[TASK] Al on Zr's site near the interface of amorphous ZrO2 on amorphous Al2O3, 0.7 Å into the amorphous ZrO2 from interface 1, at a site bonded to 7 O (remark: one site in one model; shallow levels aren't counted; includes a wider rearrangement of the stack): stable charge state at the VBM of amorphous ZrO2 = 1 e, stable charge q with the Fermi energy at the amorphous ZrO2 conduction-band edge = -1 e